Q: What does PBE give for N7 Nb4 Ta3 (space group No. 139) (-3% equibiaxial strain in (001), other strain components zero)?
A: The density of states within about 0.4 eV of the Fermi level is 0.430 states/eV per atom, the energy relative to the unstrained cell is 54.00 meV/atom and the mean in-plane stress, positive in tension is -29.00 GPa.